compound	symmetry	method	result	expt.
CaTa<sub>4</sub>S<sub>8</sub>	#194	r²SCAN	product of resistivity and electron mean free path along the least favourable axis 540 ×10⁻¹⁶ Ω m²	-
Zr<sub>2</sub>PtCu	#11	r²SCAN	main component V<sub>zz</sub> of the EFG tensor at Cu 5.07 ×10²¹ V/m²; EFG asymmetry parameter η at the Cu site 0.28; modulus of the copper nuclear quadrupole coupling e²Qq/h 27.0 MHz; highest NQR transition frequency for Cu 13.6 MHz	-
BiNpN	#129	HSE06	calculated E<sub>gap</sub> 0.00 eV	-
BaOs<sub>2</sub>Si<sub>2</sub>	#70	r²SCAN	product of resistivity and electron mean free path along the least favourable axis 59.3 ×10⁻¹⁶ Ω m²	-
K<sub>2</sub>Mg<sub>3</sub>S<sub>4</sub>	#13	r²SCAN+rVV10	mean atomic volume 24.7 Å³ per atom	-
AuCr<sub>4</sub>S<sub>8</sub>	#216	r²SCAN	R at λ = 450 nm 35 %; R at λ = 550 nm 29 %; R at λ = 633 nm 24 %; R at λ = 650 nm 22 %	-
KBeUS<sub>4</sub>	#11	HSE06	calculated E<sub>gap</sub> 0.91 eV	-
sodium hexatitanate	#12	r²SCAN	m<sub>h</sub>* along b 8.9 m_0; hole effective mass at 26° from [10−1] 9.3 m_0; hole effective mass at 2° from [101] 23 m_0	-
CsRuV2O8	C2/m	r²SCAN	V–O nearest-neighbor distance 1.62 Å; Ru–O nearest-neighbor distance 1.92 Å; Cs–O nearest-neighbor distance 3.19 Å	-
MgZr<sub>6</sub>In	#200	r²SCAN	real permittivity ε′ at 633 nm -9.9; imaginary dielectric function ε<sub>2</sub>(633 nm) 21	-
C<sub>10</sub>H<sub>12</sub>BrNO<sub>3</sub>	#4	r²SCAN+rVV10	n(C 2p) per atom summed over filled states 2.7; C 2p-band center vs. VBM (occupied states) -5.01 eV; n(H 1s) per atom summed over filled states 0.7; H 1s-band center vs. VBM (occupied states) -5.41 eV; n(O 2p) per atom summed over filled states 4.7; O 2p-band center vs. VBM (occupied states) -3.34 eV	-
ScZn<sub>2</sub>Al	#40	r²SCAN	formation energy per atom -0.35 eV/atom	-
C<sub>26</sub>H<sub>32</sub>N<sub>2</sub>O<sub>2</sub>	#1	r²SCAN+rVV10	mean atomic volume 8.7 Å³ per atom	-
LaAl2	P63/mmc	r²SCAN	main component V<sub>zz</sub> of the EFG tensor at La 3.27 ×10²¹ V/m²; EFG asymmetry parameter η at the La site 0.00; modulus of the lanthanum nuclear quadrupole coupling e²Qq/h 16.3 MHz; highest NQR transition frequency for La 3.49 MHz	-
Ba2SrBi2	Cmc21	HSE06	calculated direct band gap 1.33 eV; calculated band gap including spin-orbit coupling 0.88 eV; calculated smallest same-k valence-to-conduction gap with SOC 0.95 eV	-
HfNbNiSi<sub>2</sub>	#12	r²SCAN	total DOS at the Fermi energy calculated with SOC 0.44 per eV per atom; E<sub>coh</sub> with spin-orbit coupling 6.06 eV/atom	-
Sr<sub>3</sub>Mg<sub>2</sub>In<sub>7</sub>	#166	r²SCAN	Mg–In nearest-neighbor distance 2.98 Å; nearest-neighbour spacing d(In–In) 3.08 Å; Sr–In nearest-neighbor distance 3.60 Å; Sr–Mg nearest-neighbor distance 3.65 Å	-
ScZrZn	#107	r²SCAN	main component V<sub>zz</sub> of the EFG tensor at Sc -0.83 ×10²¹ V/m²; EFG asymmetry parameter η at the Sc site 0.00; modulus of the scandium nuclear quadrupole coupling e²Qq/h 4.44 MHz; highest NQR transition frequency for Sc 0.951 MHz; main component V<sub>zz</sub> of the EFG tensor at Zr 0.71 ×10²¹ V/m²; EFG asymmetry parameter η at the Zr site 0.00	-
Tl<sub>2</sub>TmNpSe<sub>4</sub>	#10	r²SCAN+rVV10 shifted to the HSE06 gap	refractive index n (λ → ∞) 2.76; clamped-ion dielectric permittivity ε(∞) 7.61; n at 589 nm 2.89; birefringence Δn at long wavelengths 0.115; birefringence at a wavelength of 589 nm 0.472; absorption threshold for vertical transitions at α = 1 μm⁻¹ 1.78 eV	-
copper antimony disulfide	#2	r²SCAN+rVV10	n(Cu 3d) per atom summed over filled states 9.7; Cu 3d-band center vs. VBM (occupied states) -1.99 eV; n(Sb 5s) per atom summed over filled states 1.8; Sb 5s-band center vs. VBM (occupied states) -8.80 eV; n(Sb 5p) per atom summed over filled states 2.4; n(S 3p) per atom summed over filled states 4.7	-
Zr<sub>6</sub>Co<sub>2</sub>In	#71	r²SCAN	nearest-neighbour spacing d(Co–Co) 2.52 Å; Zr–Co nearest-neighbor distance 2.54 Å; Zr–In nearest-neighbor distance 2.93 Å	-
lanthanum ferrite	#74	r²SCAN+U	formation energy relative to the convex hull 0.0 meV/atom; theoretical density 6.62 g/cm^3	LaFeO3 (orthorhombic perovskite, Pbnm setting, Pnma): density 6.656 g/cm³ (X-ray density)
LiAg2YBr6	R-3	r²SCAN+rVV10 shifted to the HSE06 gap	refractive index n (λ → ∞) 1.97; clamped-ion dielectric permittivity ε(∞) 3.87; n at 589 nm 2.02; birefringence Δn at long wavelengths 0.022; birefringence at a wavelength of 589 nm 0.024; Abbe number V<sub>d</sub> 27	-
TaNb<sub>2</sub>Ge<sub>2</sub>	#127	r²SCAN	G 94.9 GPa; modulus of elasticity 245 GPa; Poisson's ratio ν 0.29; theoretical density 10.2 g/cm^3; B 193 GPa; elastic anisotropy index Aᵁ 0.36	-